When Zn on Ga's site in CuAu-I ordered InGaAs2 in P-4m2 (an ordered alloy, in its lowest form at each charge) is calculated with r²SCAN (remark: not checked against measurements), the lowest of the three principal elastic dipole components, charge -1, Fermi level pinned to the VBM (positive = lattice dilation) is -1.3 eV, the middle eigenvalue of the elastic dipole tensor, charge state -1, EF at the valence band maximum (positive for lattice expansion) is -1.3 eV and the P1 in the -1 charge state for EF = Ev (elastic dipole principal values ordered P1 ≥ P2 ≥ P3, positive for dilatation of the crystal) is 0.8 eV. We ran DD-r²SCAN on the Li_{Mg}-Ti_{Mg} complex in rock-salt magnesium monoxide (minimum-energy configuration at every charge state) (remark: not checked against measurements) and found that its lowest of the three principal elastic dipole components, charge +1, Fermi level pinned to the VBM (positive = lattice dilation) is -0.8 eV, its middle eigenvalue of the elastic dipole tensor, charge state +1, EF at the valence band maximum (positive for lattice expansion) is 0.0 eV and its P1 in the +1 charge state for EF = Ev (elastic dipole principal values ordered P1 ≥ P2 ≥ P3, positive for dilatation of the crystal) is 0.6 eV. When Co_{Zn} in cubic zinc monosulfide (minimum-energy configuration at every charge state) is calculated with HSE06 (remark: not checked against measurements), the lowest of the three principal elastic dipole components, charge -1, Fermi level pinned to the VBM (positive = lattice dilation) is -2.1 eV, the middle eigenvalue of the elastic dipole tensor, charge state -1, EF at the valence band maximum (positive for lattice expansion) is -2.1 eV and the P1 in the -1 charge state for EF = Ev (elastic dipole principal values ordered P1 ≥ P2 ≥ P3, positive for dilatation of the crystal) is -0.6 eV. We ran HSE06 on Be on In's site next to a vacancy of In in zinc-blende InP in F-43m (in the lowest form on its migration path) (remark: the pair may not be bound; the same calculation in r2SCAN missed its lab check) and found that its lowest of the three principal elastic dipole components, charge -4, Fermi level pinned to the VBM (positive = lattice dilation) is -17.7 eV, its middle eigenvalue of the elastic dipole tensor, charge state -4, EF at the valence band maximum (positive for lattice expansion) is -16.9 eV and its P1 in the -4 charge state for EF = Ev (elastic dipole principal values ordered P1 ≥ P2 ≥ P3, positive for dilatation of the crystal) is -15.4 eV. When the Cl_{O}-V_{O} complex in red copper oxide (Cu2O) in No. 224 (minimum-energy configuration at every charge state) is calculated with HSEsol (remark: the supercell may bias an open shell's anisotropy; not checked against measurements), the lowest principal elastic dipole moment at charge 0 (positive sign: defect expands the lattice) is -11.1 eV, the second-largest principal component of the elastic dipole tensor for charge state 0 (positive if the defect expands the lattice) is -10.6 eV and the largest principal value of the elastic dipole tensor in charge state 0 (positive for lattice expansion) is -1.4 eV. We ran DD-r²SCAN on the P_{Si}-Ti_{Hf} complex in hafnium(IV) silicate (HfSiO4) in No. 141 (minimum-energy configuration at every charge state) (remark: the supercell may bias an open shell's anisotropy; not checked against measurements) and found that its lowest of the three principal elastic dipole components, charge -1, Fermi level pinned to the VBM (positive = lattice dilation) is 3.1 eV, its middle eigenvalue of the elastic dipole tensor, charge state -1, EF at the valence band maximum (positive for lattice expansion) is 4.5 eV and its P1 in the -1 charge state for EF = Ev (elastic dipole principal values ordered P1 ≥ P2 ≥ P3, positive for dilatation of the crystal) is 6.6 eV. We ran HSE06 on the C_{O}-Sn_{Hf} complex in monoclinic hafnium(IV) oxide (minimum-energy configuration at every charge state) (remark: not checked against measurements) and found that its lowest of the three principal elastic dipole components, charge -2, Fermi level pinned to the VBM (positive = lattice dilation) is 5.4 eV, its middle eigenvalue of the elastic dipole tensor, charge state -2, EF at the valence band maximum (positive for lattice expansion) is 10.3 eV and its P1 in the -2 charge state for EF = Ev (elastic dipole principal values ordered P1 ≥ P2 ≥ P3, positive for dilatation of the crystal) is 19.9 eV. We ran HSE06 on Zn on Ga's site next to interstitial H in zinc-blende GaP in F-43m (in its lowest form at each charge) (remark: not checked against measurements) and found that its lowest principal elastic dipole moment at charge 0 (positive sign: defect expands the lattice) is 4.3 eV, its second-largest principal component of the elastic dipole tensor for charge state 0 (positive if the defect expands the lattice) is 4.3 eV and its largest principal value of the elastic dipole tensor in charge state 0 (positive for lattice expansion) is 7.0 eV. We ran DD-r²SCAN on the As_{B}-Be_{B} complex in cubic boron monoarsenide (minimum-energy configuration at every charge state) (remark: not checked against measurements) and found that its lowest of the three principal elastic dipole components, charge -1, Fermi level pinned to the VBM (positive = lattice dilation) is 15.1 eV, its middle eigenvalue of the elastic dipole tensor, charge state -1, EF at the valence band maximum (positive for lattice expansion) is 23.3 eV and its P1 in the -1 charge state for EF = Ev (elastic dipole principal values ordered P1 ≥ P2 ≥ P3, positive for dilatation of the crystal) is 24.4 eV. When Ca_{i} in α-quartz germanium(IV) oxide in No. 152 (in the lowest-energy configuration along its migration path) is calculated with PBEsol (remark: not checked against measurements), the lowest of the three principal elastic dipole components, charge +2, Fermi level pinned to the VBM (positive = lattice dilation) is -0.1 eV, the middle eigenvalue of the elastic dipole tensor, charge state +2, EF at the valence band maximum (positive for lattice expansion) is 4.4 eV and the P1 in the +2 charge state for EF = Ev (elastic dipole principal values ordered P1 ≥ P2 ≥ P3, positive for dilatation of the crystal) is 9.2 eV. When La on Zr's site next to a vacancy of O in monoclinic ZrO2 in P21/c (in its lowest form at each charge) is calculated with r²SCAN (remark: not checked against measurements), the lowest of the three principal elastic dipole components, charge -1, Fermi level pinned to the VBM (positive = lattice dilation) is 4.5 eV, the middle eigenvalue of the elastic dipole tensor, charge state -1, EF at the valence band maximum (positive for lattice expansion) is 13.3 eV and the P1 in the -1 charge state for EF = Ev (elastic dipole principal values ordered P1 ≥ P2 ≥ P3, positive for dilatation of the crystal) is 19.4 eV. We ran HSE06 on Ir_{Ga} in zinc-blende gallium monoarsenide (minimum-energy configuration at every charge state) and found that its lowest of the three principal elastic dipole components, charge +1, Fermi level pinned to the VBM (positive = lattice dilation) is -3.2 eV, its middle eigenvalue of the elastic dipole tensor, charge state +1, EF at the valence band maximum (positive for lattice expansion) is -2.8 eV and its P1 in the +1 charge state for EF = Ev (elastic dipole principal values ordered P1 ≥ P2 ≥ P3, positive for dilatation of the crystal) is 3.2 eV. We ran DD-r²SCAN on the N_{O}-V_{O} complex in cubic scandium sesquioxide in No. 206 (minimum-energy configuration at every charge state) (remark: the supercell may bias an open shell's anisotropy; not checked against measurements) and found that its lowest principal elastic dipole moment at charge 0 (positive sign: defect expands the lattice) is 1.8 eV, its second-largest principal component of the elastic dipole tensor for charge state 0 (positive if the defect expands the lattice) is 3.0 eV and its largest principal value of the elastic dipole tensor in charge state 0 (positive for lattice expansion) is 5.0 eV. When the Be_{Ga}-Si_{Ga} complex in β-gallium sesquioxide (minimum-energy configuration at every charge state) is calculated with r²SCAN (remark: not checked against measurements), the lowest principal elastic dipole moment at charge 0 (positive sign: defect expands the lattice) is -17.0 eV, the second-largest principal component of the elastic dipole tensor for charge state 0 (positive if the defect expands the lattice) is -15.4 eV and the largest principal value of the elastic dipole tensor in charge state 0 (positive for lattice expansion) is -11.1 eV. We ran HSE06 on Au_{Sn} in rutile tin(IV) oxide (minimum-energy configuration at every charge state) (remark: the spin is unsure; the supercell may bias an open shell's anisotropy; not checked against measurements) and found that its lowest of the three principal elastic dipole components, charge -1, Fermi level pinned to the VBM (positive = lattice dilation) is 5.2 eV, its middle eigenvalue of the elastic dipole tensor, charge state -1, EF at the valence band maximum (positive for lattice expansion) is 7.8 eV and its P1 in the -1 charge state for EF = Ev (elastic dipole principal values ordered P1 ≥ P2 ≥ P3, positive for dilatation of the crystal) is 8.7 eV. We ran HSE06 on the La_{Ca}-La_{Ca} complex in calcium difluoride (CaF2) in No. 225 (minimum-energy configuration at every charge state) (remark: the spin is unsure; the supercell may bias an open shell's anisotropy; not checked against measurements) and found that its lowest principal elastic dipole moment at charge 0 (positive sign: defect expands the lattice) is 7.3 eV, its second-largest principal component of the elastic dipole tensor for charge state 0 (positive if the defect expands the lattice) is 11.7 eV and its largest principal value of the elastic dipole tensor in charge state 0 (positive for lattice expansion) is 17.4 eV. When B on Al's site next to Y on Al's site in wurtzite AlN in P63mc (in its lowest form at each charge) is calculated with HSE06 (remark: not checked against measurements), the lowest of the three principal elastic dipole components, charge +1, Fermi level pinned to the VBM (positive = lattice dilation) is 3.6 eV, the middle eigenvalue of the elastic dipole tensor, charge state +1, EF at the valence band maximum (positive for lattice expansion) is 11.3 eV and the P1 in the +1 charge state for EF = Ev (elastic dipole principal values ordered P1 ≥ P2 ≥ P3, positive for dilatation of the crystal) is 17.6 eV. When the Cl_{Te}-V_{Cd} complex in zinc-blende cadmium(II) telluride in No. 216 (minimum-energy configuration at every charge state) is calculated with DD-r²SCAN (remark: not checked against measurements), the lowest of the three principal elastic dipole components, charge +1, Fermi level pinned to the VBM (positive = lattice dilation) is -5.5 eV, the middle eigenvalue of the elastic dipole tensor, charge state +1, EF at the valence band maximum (positive for lattice expansion) is -0.6 eV and the P1 in the +1 charge state for EF = Ev (elastic dipole principal values ordered P1 ≥ P2 ≥ P3, positive for dilatation of the crystal) is 0.7 eV. When the C_{Si}-Cl_{C} complex in 4H-carborundum in No. 186 (minimum-energy configuration at every charge state) is calculated with r²SCAN (remark: not checked against measurements), the lowest of the three principal elastic dipole components, charge +1, Fermi level pinned to the VBM (positive = lattice dilation) is -6.0 eV, the middle eigenvalue of the elastic dipole tensor, charge state +1, EF at the valence band maximum (positive for lattice expansion) is -0.6 eV and the P1 in the +1 charge state for EF = Ev (elastic dipole principal values ordered P1 ≥ P2 ≥ P3, positive for dilatation of the crystal) is 14.9 eV. When Al on Si's site next to Si on N's site in beta-Si3N4 in P63/m (in its lowest form at each charge) is calculated with HSE06 (remark: not checked against measurements), the lowest of the three principal elastic dipole components, charge +2, Fermi level pinned to the VBM (positive = lattice dilation) is 1.6 eV, the middle eigenvalue of the elastic dipole tensor, charge state +2, EF at the valence band maximum (positive for lattice expansion) is 9.0 eV and the P1 in the +2 charge state for EF = Ev (elastic dipole principal values ordered P1 ≥ P2 ≥ P3, positive for dilatation of the crystal) is 33.9 eV. We ran HSE06 on Al on Y's site next to Hf on Y's site in cubic Y2O3 in Ia-3 (in its lowest form at each charge) (remark: not checked against measurements) and found that its lowest of the three principal elastic dipole components, charge -1, Fermi level pinned to the VBM (positive = lattice dilation) is -8.2 eV, its middle eigenvalue of the elastic dipole tensor, charge state -1, EF at the valence band maximum (positive for lattice expansion) is 2.4 eV and its P1 in the -1 charge state for EF = Ev (elastic dipole principal values ordered P1 ≥ P2 ≥ P3, positive for dilatation of the crystal) is 4.2 eV. We ran DD-r²SCAN on Fe on Ga's site next to P on N's site in wurtzite GaN in P63mc (in its lowest form at each charge) (remark: not checked against measurements) and found that its lowest principal elastic dipole moment at charge 0 (positive sign: defect expands the lattice) is 17.5 eV, its second-largest principal component of the elastic dipole tensor for charge state 0 (positive if the defect expands the lattice) is 20.0 eV and its largest principal value of the elastic dipole tensor in charge state 0 (positive for lattice expansion) is 20.0 eV. We ran HSE06 on Se on Si's site next to Se on Si's site in diamond cubic Si in Fd-3m (in its lowest form at each charge) and found that its lowest principal elastic dipole moment at charge 0 (positive sign: defect expands the lattice) is 3.8 eV, its second-largest principal component of the elastic dipole tensor for charge state 0 (positive if the defect expands the lattice) is 3.8 eV and its largest principal value of the elastic dipole tensor in charge state 0 (positive for lattice expansion) is 8.0 eV. When Be_{Au} in fcc gold is calculated with RPBE (remark: the same calculation in PBEsol missed its lab check), the lowest eigenvalue of the elastic dipole tensor (positive for lattice expansion) is -4.1 eV, the P2, elastic dipole tensor eigenvalue with P1 ≤ P2 ≤ P3 (positive for expansion) is -4.1 eV and the elastic dipole tensor, max. principal value (> 0 for expansion) is -2.4 eV. We ran DD-r²SCAN on the Ag_{Zn}-Sn_{Zn} complex in wurtzite zinc monoxide (minimum-energy configuration at every charge state) (remark: not checked against measurements) and found that its lowest of the three principal elastic dipole components, charge +1, Fermi level pinned to the VBM (positive = lattice dilation) is 12.0 eV, its middle eigenvalue of the elastic dipole tensor, charge state +1, EF at the valence band maximum (positive for lattice expansion) is 19.8 eV and its P1 in the +1 charge state for EF = Ev (elastic dipole principal values ordered P1 ≥ P2 ≥ P3, positive for dilatation of the crystal) is 20.7 eV. We ran DD-r²SCAN on the Al_{C}-Al_{C} complex in cubic diamond (carbon) (minimum-energy configuration at every charge state) and found that its lowest principal elastic dipole moment at charge 0 (positive sign: defect expands the lattice) is 19.3 eV, its second-largest principal component of the elastic dipole tensor for charge state 0 (positive if the defect expands the lattice) is 61.9 eV and its largest principal value of the elastic dipole tensor in charge state 0 (positive for lattice expansion) is 61.9 eV. When the C_{Al}-Zr_{Al} complex in alpha-aluminum(III) oxide (minimum-energy configuration at every charge state) is calculated with HSE06 (remark: not checked against measurements), the lowest of the three principal elastic dipole components, charge +2, Fermi level pinned to the VBM (positive = lattice dilation) is 14.2 eV, the middle eigenvalue of the elastic dipole tensor, charge state +2, EF at the valence band maximum (positive for lattice expansion) is 14.2 eV and the P1 in the +2 charge state for EF = Ev (elastic dipole principal values ordered P1 ≥ P2 ≥ P3, positive for dilatation of the crystal) is 36.1 eV. We ran HSE06 on the C_{N}-S_{N} complex in zinc-blende boron nitride (minimum-energy configuration at every charge state) (remark: not checked against measurements) and found that its lowest principal elastic dipole moment at charge 0 (positive sign: defect expands the lattice) is 26.7 eV, its second-largest principal component of the elastic dipole tensor for charge state 0 (positive if the defect expands the lattice) is 27.4 eV and its largest principal value of the elastic dipole tensor in charge state 0 (positive for lattice expansion) is 27.7 eV. We ran HSE06 on interstitial B in zinc-blende AlAs in F-43m (in the lowest form on its migration path) (remark: a rival form or path lies close; not checked against measurements) and found that its lowest of the three principal elastic dipole components, charge -1, Fermi level pinned to the VBM (positive = lattice dilation) is 6.2 eV, its middle eigenvalue of the elastic dipole tensor, charge state -1, EF at the valence band maximum (positive for lattice expansion) is 6.7 eV and its P1 in the -1 charge state for EF = Ev (elastic dipole principal values ordered P1 ≥ P2 ≥ P3, positive for dilatation of the crystal) is 10.6 eV. When a vacancy of Zn in ZnTe in F-43m (in its lowest form at each charge) is calculated with DD-r²SCAN (remark: the spin is unsure; not checked against measurements), the lowest principal elastic dipole moment at charge 0 (positive sign: defect expands the lattice) is -4.5 eV, the second-largest principal component of the elastic dipole tensor for charge state 0 (positive if the defect expands the lattice) is 1.5 eV and the largest principal value of the elastic dipole tensor in charge state 0 (positive for lattice expansion) is 3.2 eV. When the F_{O}-Hf_{Si} complex in alpha-quartz silicon(IV) oxide in No. 154 (minimum-energy configuration at every charge state) is calculated with r²SCAN (remark: not checked against measurements), the lowest of the three principal elastic dipole components, charge -1, Fermi level pinned to the VBM (positive = lattice dilation) is 2.3 eV, the middle eigenvalue of the elastic dipole tensor, charge state -1, EF at the valence band maximum (positive for lattice expansion) is 5.2 eV and the P1 in the -1 charge state for EF = Ev (elastic dipole principal values ordered P1 ≥ P2 ≥ P3, positive for dilatation of the crystal) is 13.7 eV. When B on Be's site next to Li on Be's site in wurtzite BeO in P63mc (in its lowest form at each charge) is calculated with DD-r²SCAN (remark: not checked against measurements), the lowest principal elastic dipole moment at charge 0 (positive sign: defect expands the lattice) is 1.0 eV, the second-largest principal component of the elastic dipole tensor for charge state 0 (positive if the defect expands the lattice) is 1.9 eV and the largest principal value of the elastic dipole tensor in charge state 0 (positive for lattice expansion) is 4.2 eV.